Computed values

When As on Ge's site at the Lomer edge dislocation in Ge (Fd-3m) (Burgers vector 1/2⟨110⟩, line along ⟨110⟩, glide plane (001), core structure: 5/7 ring, one defect per 16.1 Å of line) is calculated with r²SCAN (remark: the crystal between the cell's cores is strongly sheared), the nearest-neighbour distance of As in the bulk, charge state +1 is 2.50 Å and the Löwdin atomic charge on As in the bulk (q = +1) is 0.08 e.